Compound; Case; Method; Remark; Stable charge with the Fermi level at the VBM of In0.5Ga0.5As [e]; Stable charge with the Fermi level at the CBM of In0.5Ga0.5As [e]
missing oxygen atom with 2 added hydrogen atoms near the interface of Al2O3 with the cation-terminated In0.5Ga0.5As(001) substrate; In0.5Ga0.5As side, 0.1 Å from interface 1, i.e. the upper (001) face of In0.5Ga0.5As with cation termination meeting Al2O3; HISS; "one site in one model; shallow levels aren't counted"; 2; 0.00